First-principles data

With binary-encounter-Bethe (BEB) theory on Hartree-Fock orbitals with an ωB97M-V threshold, we obtain for gaseous ZnEt(NiPr2) (name: (diisopropylamido)(ethyl)zinc) (remark: not checked against measurements) a ⟨σ_ion v⟩ for Maxwellian electrons at kT_e = 2 eV of 9e-16 m³/s, a ⟨σ_ion v⟩ for Maxwellian electrons at kT_e = 3 eV of 5.7e-15 m³/s, a ⟨σ_ion v⟩ for Maxwellian electrons at kT_e = 5 eV of 3.4e-14 m³/s and a ⟨σ_ion v⟩ for Maxwellian electrons at kT_e = 10 eV of 1.8e-13 m³/s.
With binary-encounter-Bethe (BEB) theory on Hartree-Fock orbitals with an ωB97M-V threshold, we obtain for gaseous RuMeCl3 (name: trichloro(methyl)ruthenium) (remark: not checked against measurements; Hartree-Fock's electronic state may differ from DFT's; a ground state's spin is unsure) a ⟨σ_ion v⟩ for Maxwellian electrons at kT_e = 2 eV of 4.1e-16 m³/s, a ⟨σ_ion v⟩ for Maxwellian electrons at kT_e = 3 eV of 3.3e-15 m³/s, a ⟨σ_ion v⟩ for Maxwellian electrons at kT_e = 5 eV of 2.1e-14 m³/s and a ⟨σ_ion v⟩ for Maxwellian electrons at kT_e = 10 eV of 1.1e-13 m³/s.
Calculations on gaseous SiF2(SMe) (name: difluoro(methanethiolato)silicon) with binary-encounter-Bethe (BEB) theory on Hartree-Fock orbitals with an ωB97M-V threshold (remark: not checked against measurements) yield a ⟨σ_ion v⟩ for Maxwellian electrons at kT_e = 2 eV of 2.9e-16 m³/s, a ⟨σ_ion v⟩ for Maxwellian electrons at kT_e = 3 eV of 2.1e-15 m³/s, a ⟨σ_ion v⟩ for Maxwellian electrons at kT_e = 5 eV of 1.3e-14 m³/s and a ⟨σ_ion v⟩ for Maxwellian electrons at kT_e = 10 eV of 6.7e-14 m³/s.
With binary-encounter-Bethe (BEB) theory on Hartree-Fock orbitals with an ωB97M-V threshold, we obtain for gaseous Al(MeCp)Me2 (name: dimethyl(methylcyclopentadienyl)aluminium) (remark: not checked against measurements) a ⟨σ_ion v⟩ for Maxwellian electrons at kT_e = 2 eV of 8.4e-16 m³/s, a ⟨σ_ion v⟩ for Maxwellian electrons at kT_e = 3 eV of 5.6e-15 m³/s, a ⟨σ_ion v⟩ for Maxwellian electrons at kT_e = 5 eV of 3.2e-14 m³/s and a ⟨σ_ion v⟩ for Maxwellian electrons at kT_e = 10 eV of 1.6e-13 m³/s.
Calculations on gaseous Al(NMe2) (name: (dimethylamido)aluminium) with binary-encounter-Bethe (BEB) theory on Hartree-Fock orbitals with an ωB97M-V threshold (remark: not checked against measurements) yield a ⟨σ_ion v⟩ for Maxwellian electrons at kT_e = 2 eV of 7.8e-16 m³/s, a ⟨σ_ion v⟩ for Maxwellian electrons at kT_e = 3 eV of 4.5e-15 m³/s, a ⟨σ_ion v⟩ for Maxwellian electrons at kT_e = 5 eV of 2.2e-14 m³/s and a ⟨σ_ion v⟩ for Maxwellian electrons at kT_e = 10 eV of 9.3e-14 m³/s.
Calculations on gaseous ZrS (name: zirconium monosulfide) with binary-encounter-Bethe (BEB) theory on Hartree-Fock orbitals with an ωB97M-V threshold (remark: not checked against measurements; its ionization threshold is unsure; Hartree-Fock's electronic state may differ from DFT's; a ground state's spin is unsure; spin-contaminated) yield a ⟨σ_ion v⟩ for Maxwellian electrons at kT_e = 2 eV of 1.9e-15 m³/s, a ⟨σ_ion v⟩ for Maxwellian electrons at kT_e = 3 eV of 9.2e-15 m³/s, a ⟨σ_ion v⟩ for Maxwellian electrons at kT_e = 5 eV of 3.7e-14 m³/s and a ⟨σ_ion v⟩ for Maxwellian electrons at kT_e = 10 eV of 1.3e-13 m³/s.
Calculations on gaseous BCl2(dmae) (name: dichloro(2-dimethylaminoethoxy)borane) with binary-encounter-Bethe (BEB) theory on Hartree-Fock orbitals with an ωB97M-V threshold (remark: not checked against measurements) yield a ⟨σ_ion v⟩ for Maxwellian electrons at kT_e = 2 eV of 3.5e-16 m³/s, a ⟨σ_ion v⟩ for Maxwellian electrons at kT_e = 3 eV of 3.2e-15 m³/s, a ⟨σ_ion v⟩ for Maxwellian electrons at kT_e = 5 eV of 2.3e-14 m³/s and a ⟨σ_ion v⟩ for Maxwellian electrons at kT_e = 10 eV of 1.3e-13 m³/s.
Calculations on gaseous InMe2(acac) (name: (acetylacetonato)dimethylindium) with binary-encounter-Bethe (BEB) theory on Hartree-Fock orbitals with an ωB97M-V threshold (remark: not checked against measurements) yield a ⟨σ_ion v⟩ for Maxwellian electrons at kT_e = 2 eV of 5.7e-16 m³/s, a ⟨σ_ion v⟩ for Maxwellian electrons at kT_e = 3 eV of 4.2e-15 m³/s, a ⟨σ_ion v⟩ for Maxwellian electrons at kT_e = 5 eV of 2.7e-14 m³/s and a ⟨σ_ion v⟩ for Maxwellian electrons at kT_e = 10 eV of 1.5e-13 m³/s.
Calculations on gaseous GaMe(OiPr) (name: isopropoxo(methyl)gallium) with binary-encounter-Bethe (BEB) theory on Hartree-Fock orbitals with an ωB97M-V threshold (remark: not checked against measurements) yield a ⟨σ_ion v⟩ for Maxwellian electrons at kT_e = 2 eV of 5.1e-16 m³/s, a ⟨σ_ion v⟩ for Maxwellian electrons at kT_e = 3 eV of 3.3e-15 m³/s, a ⟨σ_ion v⟩ for Maxwellian electrons at kT_e = 5 eV of 2e-14 m³/s and a ⟨σ_ion v⟩ for Maxwellian electrons at kT_e = 10 eV of 1e-13 m³/s.
With binary-encounter-Bethe (BEB) theory on Hartree-Fock orbitals with an ωB97M-V threshold, we obtain for gaseous HfF(NH2) (name: amidofluorohafnium) (remark: not checked against measurements; Hartree-Fock's electronic state may differ from DFT's; the spin-orbit correction may lower a closed shell slightly too much) a ⟨σ_ion v⟩ for Maxwellian electrons at kT_e = 2 eV of 1.1e-15 m³/s, a ⟨σ_ion v⟩ for Maxwellian electrons at kT_e = 3 eV of 5.2e-15 m³/s, a ⟨σ_ion v⟩ for Maxwellian electrons at kT_e = 5 eV of 2.1e-14 m³/s and a ⟨σ_ion v⟩ for Maxwellian electrons at kT_e = 10 eV of 7.6e-14 m³/s.
With binary-encounter-Bethe (BEB) theory on Hartree-Fock orbitals with an ωB97M-V threshold, we obtain for gaseous TiCl(OH)3 (name: chlorotrihydroxotitanium) (remark: not checked against measurements; Hartree-Fock's electronic state may differ from DFT's) a ⟨σ_ion v⟩ for Maxwellian electrons at kT_e = 2 eV of 1.6e-16 m³/s, a ⟨σ_ion v⟩ for Maxwellian electrons at kT_e = 3 eV of 1.6e-15 m³/s, a ⟨σ_ion v⟩ for Maxwellian electrons at kT_e = 5 eV of 1.2e-14 m³/s and a ⟨σ_ion v⟩ for Maxwellian electrons at kT_e = 10 eV of 6.9e-14 m³/s.
Calculations on gaseous CF2Cl2 (name: dichlorodifluoromethane) with binary-encounter-Bethe (BEB) theory on Hartree-Fock orbitals with an ωB97M-V threshold (remark: not checked against measurements) yield a ⟨σ_ion v⟩ for Maxwellian electrons at kT_e = 2 eV of 6.8e-17 m³/s, a ⟨σ_ion v⟩ for Maxwellian electrons at kT_e = 3 eV of 8.2e-16 m³/s, a ⟨σ_ion v⟩ for Maxwellian electrons at kT_e = 5 eV of 7.2e-15 m³/s and a ⟨σ_ion v⟩ for Maxwellian electrons at kT_e = 10 eV of 4.7e-14 m³/s.
With binary-encounter-Bethe (BEB) theory on Hartree-Fock orbitals with an ωB97M-V threshold, we obtain for gaseous TiF4(SMe2) (name: (dimethyl sulfide)tetrafluorotitanium) (remark: not checked against measurements; Hartree-Fock's electronic state may differ from DFT's) a ⟨σ_ion v⟩ for Maxwellian electrons at kT_e = 2 eV of 1.6e-16 m³/s, a ⟨σ_ion v⟩ for Maxwellian electrons at kT_e = 3 eV of 1.4e-15 m³/s, a ⟨σ_ion v⟩ for Maxwellian electrons at kT_e = 5 eV of 1.1e-14 m³/s and a ⟨σ_ion v⟩ for Maxwellian electrons at kT_e = 10 eV of 7.4e-14 m³/s.
With binary-encounter-Bethe (BEB) theory on Hartree-Fock orbitals with an ωB97M-V threshold, we obtain for gaseous RuHF (name: fluorohydridoruthenium) (remark: not checked against measurements; Hartree-Fock's electronic state may differ from DFT's; a ground state's spin is unsure) a ⟨σ_ion v⟩ for Maxwellian electrons at kT_e = 2 eV of 1.2e-16 m³/s, a ⟨σ_ion v⟩ for Maxwellian electrons at kT_e = 3 eV of 1e-15 m³/s, a ⟨σ_ion v⟩ for Maxwellian electrons at kT_e = 5 eV of 7e-15 m³/s and a ⟨σ_ion v⟩ for Maxwellian electrons at kT_e = 10 eV of 3.8e-14 m³/s.
With binary-encounter-Bethe (BEB) theory on Hartree-Fock orbitals with an ωB97M-V threshold, we obtain for gaseous GeH3(NH2) (name: aminogermane) (remark: not checked against measurements) a ⟨σ_ion v⟩ for Maxwellian electrons at kT_e = 2 eV of 1.8e-16 m³/s, a ⟨σ_ion v⟩ for Maxwellian electrons at kT_e = 3 eV of 1.5e-15 m³/s, a ⟨σ_ion v⟩ for Maxwellian electrons at kT_e = 5 eV of 1e-14 m³/s and a ⟨σ_ion v⟩ for Maxwellian electrons at kT_e = 10 eV of 5.2e-14 m³/s.
Calculations on gaseous ZrMe (name: methylzirconium) with binary-encounter-Bethe (BEB) theory on Hartree-Fock orbitals with an ωB97M-V threshold (remark: not checked against measurements; Hartree-Fock's electronic state may differ from DFT's; a ground state's spin is unsure) yield a ⟨σ_ion v⟩ for Maxwellian electrons at kT_e = 2 eV of 2.3e-15 m³/s, a ⟨σ_ion v⟩ for Maxwellian electrons at kT_e = 3 eV of 9.4e-15 m³/s, a ⟨σ_ion v⟩ for Maxwellian electrons at kT_e = 5 eV of 3.4e-14 m³/s and a ⟨σ_ion v⟩ for Maxwellian electrons at kT_e = 10 eV of 1.1e-13 m³/s.
Calculations on gaseous CH2I (name: iodomethyl radical) with binary-encounter-Bethe (BEB) theory on Hartree-Fock orbitals with an ωB97M-V threshold (remark: not checked against measurements) yield a ⟨σ_ion v⟩ for Maxwellian electrons at kT_e = 2 eV of 4.6e-16 m³/s, a ⟨σ_ion v⟩ for Maxwellian electrons at kT_e = 3 eV of 3e-15 m³/s, a ⟨σ_ion v⟩ for Maxwellian electrons at kT_e = 5 eV of 1.6e-14 m³/s and a ⟨σ_ion v⟩ for Maxwellian electrons at kT_e = 10 eV of 6.9e-14 m³/s.
Calculations on gaseous RuF(NH2) (name: amidofluororuthenium) with binary-encounter-Bethe (BEB) theory on Hartree-Fock orbitals with an ωB97M-V threshold (remark: not checked against measurements; its ionization threshold is unsure; Hartree-Fock's electronic state may differ from DFT's) yield a ⟨σ_ion v⟩ for Maxwellian electrons at kT_e = 2 eV of 2e-16 m³/s, a ⟨σ_ion v⟩ for Maxwellian electrons at kT_e = 3 eV of 1.5e-15 m³/s, a ⟨σ_ion v⟩ for Maxwellian electrons at kT_e = 5 eV of 9.7e-15 m³/s and a ⟨σ_ion v⟩ for Maxwellian electrons at kT_e = 10 eV of 5.2e-14 m³/s.
Calculations on gaseous SiCl(NH2)2 (name: diamidochlorosilicon) with binary-encounter-Bethe (BEB) theory on Hartree-Fock orbitals with an ωB97M-V threshold (remark: not checked against measurements) yield a ⟨σ_ion v⟩ for Maxwellian electrons at kT_e = 2 eV of 4.6e-16 m³/s, a ⟨σ_ion v⟩ for Maxwellian electrons at kT_e = 3 eV of 2.9e-15 m³/s, a ⟨σ_ion v⟩ for Maxwellian electrons at kT_e = 5 eV of 1.7e-14 m³/s and a ⟨σ_ion v⟩ for Maxwellian electrons at kT_e = 10 eV of 8.1e-14 m³/s.
Calculations on gaseous AsBr2 (name: arsenic dibromide) with binary-encounter-Bethe (BEB) theory on Hartree-Fock orbitals with an ωB97M-V threshold (remark: not checked against measurements) yield a ⟨σ_ion v⟩ for Maxwellian electrons at kT_e = 2 eV of 4.6e-16 m³/s, a ⟨σ_ion v⟩ for Maxwellian electrons at kT_e = 3 eV of 3.5e-15 m³/s, a ⟨σ_ion v⟩ for Maxwellian electrons at kT_e = 5 eV of 2.1e-14 m³/s and a ⟨σ_ion v⟩ for Maxwellian electrons at kT_e = 10 eV of 9.6e-14 m³/s.
Calculations on gaseous CH3Cl (name: chloromethane) with binary-encounter-Bethe (BEB) theory on Hartree-Fock orbitals with an ωB97M-V threshold (remark: not checked against measurements) yield a ⟨σ_ion v⟩ for Maxwellian electrons at kT_e = 2 eV of 1.2e-16 m³/s, a ⟨σ_ion v⟩ for Maxwellian electrons at kT_e = 3 eV of 1.1e-15 m³/s, a ⟨σ_ion v⟩ for Maxwellian electrons at kT_e = 5 eV of 8e-15 m³/s and a ⟨σ_ion v⟩ for Maxwellian electrons at kT_e = 10 eV of 4.3e-14 m³/s.
With binary-encounter-Bethe (BEB) theory on Hartree-Fock orbitals with an ωB97M-V threshold, we obtain for gaseous InBr3(py) (name: tribromo(pyridine)indium) (remark: not checked against measurements) a ⟨σ_ion v⟩ for Maxwellian electrons at kT_e = 2 eV of 8.3e-16 m³/s, a ⟨σ_ion v⟩ for Maxwellian electrons at kT_e = 3 eV of 6.7e-15 m³/s, a ⟨σ_ion v⟩ for Maxwellian electrons at kT_e = 5 eV of 4.1e-14 m³/s and a ⟨σ_ion v⟩ for Maxwellian electrons at kT_e = 10 eV of 2e-13 m³/s.
With binary-encounter-Bethe (BEB) theory on Hartree-Fock orbitals with an ωB97M-V threshold, we obtain for gaseous Sn(CH2SiMe3)Cl3 (name: trichloro(trimethylsilylmethyl)tin) (remark: not checked against measurements) a ⟨σ_ion v⟩ for Maxwellian electrons at kT_e = 2 eV of 3.5e-16 m³/s, a ⟨σ_ion v⟩ for Maxwellian electrons at kT_e = 3 eV of 3.7e-15 m³/s, a ⟨σ_ion v⟩ for Maxwellian electrons at kT_e = 5 eV of 2.9e-14 m³/s and a ⟨σ_ion v⟩ for Maxwellian electrons at kT_e = 10 eV of 1.7e-13 m³/s.
With binary-encounter-Bethe (BEB) theory on Hartree-Fock orbitals with an ωB97M-V threshold, we obtain for gaseous SnH3(SH) (name: trihydrido(sulfanyl)tin) (remark: not checked against measurements) a ⟨σ_ion v⟩ for Maxwellian electrons at kT_e = 2 eV of 3.3e-16 m³/s, a ⟨σ_ion v⟩ for Maxwellian electrons at kT_e = 3 eV of 2.6e-15 m³/s, a ⟨σ_ion v⟩ for Maxwellian electrons at kT_e = 5 eV of 1.6e-14 m³/s and a ⟨σ_ion v⟩ for Maxwellian electrons at kT_e = 10 eV of 7.6e-14 m³/s.